Calculated properties

LuCrO₄ [I4₁/amd] was studied in r2SCAN+U, where its theoretical specific capacity for lithium insertion equals 90 mAh/g and its average Li intercalation voltage equals 2.75 V.
Within r2SCAN+U, CoAl₂F₉ [P3̄m1] is found to have a theoretical specific capacity for lithium insertion of 92 mAh/g and an average Li intercalation voltage of 4.55 V.
Mo2O3(PO4)2 [P-1] (element: Li) was studied in derived from the filling of voids (a learned potential's choice of filling), where its theoretical specific capacity for lithium insertion equals 61 mAh/g.
MgFeF₆ [C2] was studied in r2SCAN+U, where its theoretical specific capacity for lithium insertion equals 133 mAh/g and its average Li intercalation voltage equals 6.67 V.